Simulation summary

Q: What does DFT-PBE give for Ga₄SeS₃ (P3m1) (ε_biax = +0.75% in the (0001) plane)?
A: The directional harmonic mean hole mass ⟨1/mh*⟩⁻¹ is 0.330 m_e.

Q: What does DFT (LDA) give for Pt₃Ga₇ (Im3̄m) (remark: doubtful)?
A: The electronic DOS in a window of about ±0.4 eV centered on the Fermi energy is 0.278 states/eV per atom.

Q: What does DFT-PBEsol give for HfSiO4 (F-43m) (remark: doubtful)?
A: The E_f is -3.12 eV/atom.
When HfSiO4 (hafnon (zircon structure), I41/amd) is measured, the formation enthalpy is -2050.6 kJ/mol, or -3.5422 eV/atom (298 K, drop solution calorimetry).

Q: What does DFT-PBE give for CdZnO₂ (Cm) (remark: doubtful: the gap is so narrow that the bands may be crossed or inverted)?
A: The computed lowest direct bandgap is 0.023 eV.

Task: estimate the r²SCAN+rVV10 result for W₂Mo₂Te₅SSe₂ (Cm) (remark: doubtful).
Answer: effective mass of electrons 0.53 m_e

Q: What does GW (G₀W₀@PBE) give for rock-salt lithium fluoride (+1% axial strain along [001] at fixed cross-section)?
A: The computed bandgap energy is 13.20 eV.
Measurements on unstrained LiF (Fm-3m) find a band gap of 14.2 eV (bulk).

Task: estimate the PBE0 result for CdZnTe₂ (P3m1).
Answer: computed lowest direct bandgap 2.348 eV

Task: estimate the DFT-PBE result for HfZr₃S₈ (P4̄3m).
Answer: mass per unit volume 4.742 g/cc, mean nearest-neighbour (NN) spacing 2.549 Å, cell length a 6.284 Å and S-site bond length averaged over the 2 nearest neighbours 2.625 Å